DFT results

Formula & Symmetry & Case & Method & Remark & Result & experiment \\
\hline
Y2Sc3AlN6 & C2 & - & optB86b-vdW & - & calculated widest gap near the Fermi level 0.369 eV; calculated gap between filled and empty levels 0.369 eV & - \\
(001) Ca₂RhF₈ surface & #12 & t_film = 12.7 Å & r2SCAN+D3(BJ) & - & largest spin moment on one atom 0.641 μB & - \\
SrSnO3 & C2221 & neutral O vacancy (site 2 of 4), 40-atom cell & DD-PBE0 & - & calculated widest gap near the Fermi level 2.342 eV; calculated gap between filled and empty levels 2.342 eV & undoped SrSnO3 (Pnma): band gap 4.0 eV (approximate value) \\
chalcopyrite ZnSiP2 & I-42d & Pb substituting for Si, 10% Pb & HSE06 hybrid DFT & - & lattice constant a 5.429 Å; lattice constant c 10.57 Å; mean distance from the doped site to its 4 nearest neighbours 2.540 Å; change in volume per atom 2.273 % & - \\
(100) K₅AuCl₄ surface & #12 & t_film = 12.9 Å & DFT-LDA & - & ionization energy 3.7 eV & - \\
(010) Mg₄La₂PtCu surface & #38 & t_film = 8.7 Å & mBEEF & doubtful: it includes the strain energy of another functional's geometry & surface energy 0.9 J/m2 & - \\
(110) SnSi₃C₂Ge₂ surface & #42 & t_film = 12.3 Å & BEEF-vdW & - & electron affinity 4.6 eV & - \\
FePt4Pd & P4/mmm & (101) surface, 10.6 Å film & r2SCAN meta-GGA & doubtful: it includes the strain energy of another functional's geometry & surface energy 1.9 J/m2 & - \\
(001) cubic Zr₂C surface & #227 & t_film = 7.0 Å & HSE06 hybrid DFT & - & density of states within about 0.2 eV of the Fermi level 0.486 states/eV per atom & - \\
TiPt3 & - & (100) film, about 8 Å thick, with Pd for the outermost Pt & DFT-LDA & - & work function 4.6 eV & - \\
HfCoGe & #129 & neutral Co vacancy defect, 24-atom supercell & DFT (PBEsol) & - & density of states within about 0.4 eV of the Fermi level 0.695 states/eV per atom & - \\
GdSeO₃Cl & #62 & substitutional P on the O site (2-fold site), 1/12 substitution & rMS-RPBEl & - & net spin moment of the cell 29 μB; largest spin moment on one atom 6.813 μB & - \\
NbS & #156 & substitutional Mn on the Nb site, 1/18 substitution & r2SCAN meta-GGA & - & density of states within about 0.4 eV of the Fermi level 0.555 states/eV per atom; spin polarisation near the Fermi level -3.60 %; net spin moment of the cell 3.38 μB; largest spin moment on one atom 3.959 μB & - \\
ordered GaP₀.₅Sb₀.₅ & #1 & - & r2SCAN meta-GGA & - & calculated widest gap near the Fermi level 0.441 eV; calculated gap between filled and empty levels 0.441 eV & - \\
(100) Mo₂Rh₂Pt₅ surface & #12 & t_film = 8.2 Å & r2SCAN meta-GGA & - & surface energy 2.3 J/m2 & - \\
InGa₆As₄Sb₃ & #1 & - & HSE06 hybrid DFT & - & calculated widest gap near the Fermi level 0.432 eV; calculated gap between filled and empty levels 0.432 eV & - \\